DFT results

vacuum-separated ZrO<sub>2</sub> (011) slab containing 8 cation planes and constructed from the non-centrosymmetric orthorhombic structure (space group Pca2_1), polar direction c, O → 2 Cl exchanges at a density of 1 per 38 Å² per surface, face signs follow the as-cut polarization | LDA on r²SCAN+rVV10 geometries (remark: not checked against measurements; the film left that phase as it relaxed, and what it became depends on the search; rough, as the bare film leaves this phase) | energy change from the bare film (per O replaced by 2 Cl, taking up HCl and giving off H2O, negative if favorable): -1.832 eV
vacuum-separated Hf<sub>0.5</sub>Zr<sub>0.5</sub>O<sub>2</sub> (111) slab containing 5 cation planes and constructed from the non-centrosymmetric orthorhombic structure (space group Pca2_1), P<sub>s</sub> along c, interleaved Hf and Zr atomic layers, double-sided H<sub>2</sub>O adsorption, 2 per side per 45 Å² cell | LDA on r²SCAN+rVV10 geometries (remark: the same calculation in r2SCAN+rVV10 missed its lab check; includes the effect of the field from its faces' net charge) | energy change from the bare film (per H2O taken up, negative if favorable): -1.823 eV
vacuum-separated HfO<sub>2</sub> (011) slab containing 8 cation planes and constructed from the non-centrosymmetric orthorhombic structure (space group Pca2_1), polar along c, each face carrying 1 HF per 37 Å² surface cell | r²SCAN on r²SCAN+rVV10 geometries (remark: not checked against measurements; includes the effect of the field from its faces' net charge; it may have no barrier to the lower form; rough, as the bare film leaves this phase; only metastable) | energy change from the bare film (per HF taken up, negative if favorable): -1.716 eV